DFT results

| Compound | System | Theory | Remark | Zone-folding-corrected Fermi velocity ratio v$_{F}$(doped)/v$_{F}$(undoped band) | Spectral weight of the band crossing E$_{F}$ after unfolding [%] | Projection of the band onto Lu atoms at the Fermi surface [%] | Contribution of the replaced host atom to the band at the Fermi surface before doping [%] |
|---|---|---|---|---|---|---|---|
| crystalline InGaZnO$_{4}$ (R3m) at a substitutional Lu doping level of 1.4×10²¹/cm³ (Zn-site fraction 11.1%) | host crystal with unmixed Ga and Zn layers at its undoped r2SCAN lattice constants, regularly spaced neutral dopants, without spin-orbit effects | r²SCAN | not checked against measurements | 1 | 99 | 1.0 | 0.8 |